Computed values

| formula | symmetry | system | functional | average nearest-neighbor distance [angstrom] | minimum first-shell coordination distance d_min of P [angstrom] | longest P bond length in the first coordination shell [angstrom] |
|---|---|---|---|---|---|---|
| PSe | P-3m1 | +2.25% uniaxial strain along [11-20], other dimensions held | PBE+D3(BJ) | 2.503 | 2.351 | 2.675 |